## GaCo$_6$Mn$_5$ [Cmmm]
r²SCAN results
ρ: 8.45 g/cm3
formation energy ΔE$_{cp}$ relative to the most competing phases: 51 meV/atom
energy of cohesion: 4.08 eV per atom
D(E$_F$): 0.58 per eV per atom